GGA-PBEsol predicts that an As3P(10-11) slab (R-3m) (t_film = 16.2 Å) has a work function of 4.43 eV.
GGA-PBEsol gives a (0001) film of Sb (about 15 Å thick, with Sn for the outermost Sb) a work function of 4.62 eV.